Compound	Symmetry	Case	Functional	Remark	Result
Co₄Ga	No. 87	ferromagnetic order	HSE	-	electronic density of states near the Fermi level (within about 0.4 eV) 0.326 states/eV per atom; near-E_F spin polarization -30.16 %; maximum spin magnetic moment on a single atom 1.775 μB
Zr₂CrHf₂Mn	No. 63	at the lattice parameters of Zr₂CrTi₂Mn	HSE	doubtful: it relaxed to a cell whose proportions differ from the given one's by over 8%	electronic density of states near the Fermi level (within about 0.4 eV) 0.595 states/eV per atom
Ta2Nb2SiC2	R3m	R3m order with 14% unlike pairs	r²SCAN	-	electronic density of states near the Fermi level (within about 0.4 eV) 0.575 states/eV per atom; energy measured from that of the R3m ordering with an unlike-pair fraction of 43% -6.347 meV per atom
Sn₂WMoSe₈	No. 156	+6.75% [0001]/[1-100] shear strain	BEEF-vdW	-	electronic density of states near the Fermi level (within about 0.4 eV) 0.275 states/eV per atom
LaFe2Ga	P63/mmc	no spin	optB88-vdW	-	electronic density of states near the Fermi level (within about 0.4 eV) 1.272 states/eV per atom
Sb₃Te₃O	No. 176	at the lattice parameters of Sb₃Se₃O	MS2	doubtful	electronic density of states near the Fermi level (within about 0.4 eV) 0.366 states/eV per atom
Mg₄Rh₈Al₃Si	No. 221	-	LDA	doubtful	electronic density of states near the Fermi level (within about 0.4 eV) 0.268 states/eV per atom
Ga₉In₃N₂	No. 164	-	HSE	-	electronic density of states near the Fermi level (within about 0.4 eV) 0.336 states/eV per atom